Computed values

orthorhombic PbW3Ta2 (space group Cmmm, orthorhombic) by PBEsol → formation energy from the elements 0.35 eV/atom
Sc4CoAg3 (space group P4/mmm), +3.6% uniaxial strain along [001], other dimensions held by PBEsol+DMFT → largest persistent d-electron local moment in the paramagnet 0.372 μ_B, highest instantaneous on-site magnetic moment of the d electrons 1.473 μ_B, quasiparticle mass enhancement 1/Z 1.171
rhombohedral In4Pb3O9 (space group R32, rhombohedral) by r2SCAN → formation energy from the elements -1.50 eV/atom
Mn3Pt2PdNi2 (space group Pmmm) by LDA → DOS within ~0.2 eV of E_F 0.770 states/eV per atom, spin polarization near the Fermi level 22.54 %, largest local magnetic moment (spin contribution) 3.365 μ_B